When tetragonal Cd5OSe4 (I-4m2, #119) is calculated with r²SCAN, the electron effective mass is 0.08 electron masses.

When trigonal GaIn5P6 (P31m, #157) is calculated with PBEsol, the electron effective mass is 0.06 electron masses.

When monoclinic Al2Au2SeS3 (C2, #5) is calculated with HISS, the electron effective mass is 0.29 electron masses.

We ran MGGAC on trigonal GaPbTlBr6 (P3, #143) and found that its electron effective mass is 0.93 electron masses.

When orthorhombic AlB2PAs2 (Imm2, #44) is calculated with PBEsol, the electron effective mass is 0.34 electron masses.

We ran PBEsol on Na3AuO (Pm-3m) and found that its electron effective mass is 0.23 electron masses.

We ran LDA on Sr2HgI4 (R-3m) and found that its electron effective mass is 0.65 electron masses.

When monoclinic Al2ScYN4 (P2/m, #10) is calculated with WC (remark: doubtful), the electron effective mass is 0.35 electron masses.

We ran r²SCAN on InB4N5 (Imm2) and found that its electron effective mass is 0.51 electron masses.

When trigonal AlIn2P2As (P3m1, #156) is calculated with r²SCAN, the electron effective mass is 0.10 electron masses.

We ran rev-vdW-DF2 on tetragonal ordered Cd0.8Zn0.2Te (I-4m2, #119) and found that its electron effective mass is 0.05 electron masses.

We ran r2SCAN+D3(BJ) on SnSi2P3 (P1) (remark: doubtful) and found that its electron effective mass is 0.29 electron masses.